Calculated properties

crystal & space group & case & method & remark & result \\
\hline
YScN$_2$(010) surface & C2/m & d$_{slab}$ = 8.3 Å & GGA-PBEsol & - & surface energy σ 2.55 J/m^2 \\
HgZnTe2 & R3m & (11-20) surface, 4.5 Å film & revPBE & doubtful: it includes the strain energy of another functional's geometry & surface energy σ 0.03 J/m^2 \\
ordered AlP$_{0.6}$As$_{0.4}$ & I-4m2 & neutral Al-on-P antisite defect (AlP) (site 1 of 2), 50-atom cell, μ$_i$ = μ$_i$(pure element) & GGA-PBEsol & - & E$_{form}$ 4.29 eV \\
ScInSiGeO$_7$ & P1 & - & HSE & - & calculated electronic band gap 4.89 eV \\